First-principles data

tungsten digermanide (I4/mmm), (001) face, 16.6 Å film
functional: LDA (VWN)
DOS within ~0.2 eV of EF: 0.661 states/eV per atom

γ-molybdenum monocarbide, (11-20) face, 5.8 Å film
functional: PBEsol
DOS within ~0.2 eV of EF: 0.579 states/eV per atom

δ-NbNi3, (100) face, 8.4 Å film
functional: r2SCAN
DOS within ~0.2 eV of EF: 0.691 states/eV per atom

Hf3ZrCN3 (R3m), (11-20) surface, 6.5 Å film
functional: r2SCAN
DOS within ~0.2 eV of EF: 0.469 states/eV per atom

ordered Sn0.75Si0.25 (I-42d), (110) face, 5.6 Å film
functional: LDA
DOS within ~0.2 eV of EF: 0.498 states/eV per atom

vanadium diselenide (P-3m1), sheet, 1 layer
functional: vdW-DF
DOS within ~0.2 eV of EF: 0.983 states/eV per atom

PdNiGeSi (Pmc2_1), (010) face, 12.1 Å film
functional: PBE
DOS within ~0.2 eV of EF: 0.425 states/eV per atom

MoIr (P-6m2), (11-20) surface, 5.5 Å film
functional: SCAN
DOS within ~0.2 eV of EF: 1.027 states/eV per atom

tantalum (Im-3m), (110) face, 11.7 Å film
functional: PW91
DOS within ~0.2 eV of EF: 1.373 states/eV per atom

hafnium zirconium titanium nitride HfZrTiN3 (Imm2)
functional: PBEsol
DOS within ~0.2 eV of EF: 0.373 states/eV per atom

ordered Sn0.5Si0.5 (Pmma)
functional: PBE
DOS within ~0.2 eV of EF: 0.141 states/eV per atom

titanium monosilicide (Cmmm), (100) face, 14.5 Å film
functional: PBEsol
DOS within ~0.2 eV of EF: 0.635 states/eV per atom

Ag2Cu intermetallic, (0001) film, about 13 Å thick ({111} on the underlying cubic axes), with Cd for the outermost Ag
functional: WC
DOS within ~0.2 eV of EF: 0.301 states/eV per atom

InAuNiSn intermetallic (P3m1), (11-20) face, 8.4 Å film
functional: vdW-DF2
DOS within ~0.2 eV of EF: 0.591 states/eV per atom

cobalt platinum silicide CoPtSi2 (Pmc2_1)
functional: LDA
DOS within ~0.2 eV of EF: 0.241 states/eV per atom

gold thallium selenide AuTlSe2 (I-4m2), (100) face, 5.5 Å film
functional: LDA
remark: doubtful: the cells may differ in a second way, such as a distortion that only some of them made, so their differences needn't come from the stated change
DOS within ~0.2 eV of EF: 0.739 states/eV per atom

ordered Hf1.5Ti0.5N (Amm2), (010) face, 3.7 Å film
functional: PBEsol
DOS within ~0.2 eV of EF: 0.931 states/eV per atom

titanium(III) oxide (R-3c)
functional: PBEsol+D3(BJ)
remark: doubtful
DOS within ~0.2 eV of EF: 0.393 states/eV per atom

MgLu2Ga intermetallic (Fm-3m), (110) face, 10.0 Å film
functional: PBEsol
DOS within ~0.2 eV of EF: 0.627 states/eV per atom

AuCuSn8 intermetallic (C222), (010) face, 18.3 Å film
functional: PBE
remark: doubtful
DOS within ~0.2 eV of EF: 0.504 states/eV per atom

lithium iron phosphide LiFeP (P4/nmm), (100) face, 3.7 Å film
functional: PBEsol
remark: doubtful
DOS within ~0.2 eV of EF: 0.960 states/eV per atom

orthorhombic silver(II) fluoride, sheet, 1 layer
functional: LDA
DOS within ~0.2 eV of EF: 0.851 states/eV per atom

rutile chromium dioxide (P4_2/mnm), (100) face, 11.1 Å film
functional: vdW-DF-cx
DOS within ~0.2 eV of EF: 0.354 states/eV per atom
spin polarization near EF: 99.96 %
maximum site-projected spin moment: 2.182 Bohr magnetons

MoP (P-6m2), (11-20) surface, 6.4 Å film
functional: LDA
DOS within ~0.2 eV of EF: 0.796 states/eV per atom

ordered Ta0.5Nb0.5Ru (P2/m), (100) face, 13.5 Å film
functional: rev-vdW-DF2
DOS within ~0.2 eV of EF: 0.602 states/eV per atom

rocksalt hafnium carbide, (001) face, 9.3 Å film
functional: LDA
DOS within ~0.2 eV of EF: 0.153 states/eV per atom

epsilon-Ti2N (P42/mnm)
functional: r2SCAN
DOS within ~0.2 eV of EF: 0.464 states/eV per atom

TaWMo intermetallic (Fmm2), (100) face, 6.4 Å film
functional: PBEsol
DOS within ~0.2 eV of EF: 1.340 states/eV per atom

ZrWC (P3m1), (11-20) surface, 7.9 Å film
functional: PBE
DOS within ~0.2 eV of EF: 0.715 states/eV per atom

titanium vanadium carbide TiVC2 (P4/mmm), (110) face, 12.6 Å film
functional: r2SCAN
DOS within ~0.2 eV of EF: 0.362 states/eV per atom

gamma-titanium aluminide (P4/mmm), (110) face, 8.0 Å film
functional: r2SCAN
DOS within ~0.2 eV of EF: 1.021 states/eV per atom

hexagonal close-packed silver, (0001) face, 16.4 Å film
functional: SCC-DFTB (tight binding)
DOS within ~0.2 eV of EF: 0.345 states/eV per atom